First-principles data

At the LAK level, ordered Ga0.5Al0.5As in Cm (+1.5% uniaxial strain along [100]) shows a calculated Eg of 1.80 eV.

At the GGA-PBE level, LiPtAgGa in F-43m shows a calculated Eg of 0.00 eV.

According to r²SCAN, Rb4GaNbF12 in P-3m1 (on the lattice of Rb4GaVF12) has a calculated Eg of 3.74 eV.

According to GGA-PBEsol, Mg2CdAsP in Pmm2 (-3.6% uniaxial strain along [010]) has a calculated Eg of 0.00 eV.